Computed values

According to LAK on r²SCAN geometries, an O atom (bonded to 1 In, 2 Ga and 1 Zn; 3.41 Å from the defect) at interstitial H (charge -1; as a hydroxyl; nearest metals Zn at 2.5 Å, Zn at 2.6 Å, In at 2.6 Å, In at 2.8 Å and Ga at 2.9 Å) in glassy InGaZnO₄ (remark: such values missed their lab check; a learned potential made the glass; metals trap two of the electrons, and in HSE06 such forms are almost never as stable as charge +1; includes a lasting rearrangement of the glass) has a C_Q(¹⁷O) of 2.20 MHz.
At the HSE06 on r²SCAN geometries level, an O atom (bonded to 2 In and 2 Zn at 1.96 to 2.13 Å) in a-In–Ga–Zn–O with cation ratio In:Ga:Zn = 1:1:4 (defect-free, melt-quenched sample 1) (remark: such values missed their lab check; a learned potential made the glass; the sign means little, as η is near 1) shows a C_Q(¹⁷O) of 3.09 MHz.
According to LAK on r²SCAN geometries, an O atom (bonded to 2 In and 1 Zn; 3.10 Å from the defect) at interstitial H (charge +1; as a hydroxyl; nearest metals Ga at 2.4 Å, In at 2.5 Å, Ga at 2.7 Å, Ga at 2.8 Å and In at 3.2 Å) in a-In–Ga–Zn–O with cation ratio In:Ga:Zn = 2:2:1 (remark: such values missed their lab check; a learned potential made the glass) has a C_Q(¹⁷O) of 5.08 MHz.
At the DFT-r2SCAN level, an O atom (neighbours Ga at 1.86 Å (which has 4 O), Zn at 1.92 Å (4 O), Zn at 2.05 Å (5 O); 2.64 Å from the defect) at an O vacancy holding one H (charge -1; as H on metal; the missing O was bonded to 1 In, 1 Ga and 1 Zn; nearest metals Zn at 1.8 Å, In at 1.8 Å, In at 2.8 Å, In at 2.9 Å and Ga at 3.1 Å) in a-In–Ga–Zn–O with cation ratio In:Ga:Zn = 4:2:3 (remark: such values missed their lab check; a learned potential made the glass; metals trap two of the electrons, and in HSE06 such forms are almost never as stable as charge +1; the sign means little, as η is near 1) shows a C_Q(¹⁷O) of 5.37 MHz and an asymmetry parameter of the nuclear quadrupole interaction of 0.89.